Computed values

DFT (r2SCAN) run on AcMg2In2 (I4/mmm, no. 139) finished: reflectance trough wavelength = 480 nm, dip reflectivity R_dip = 51 %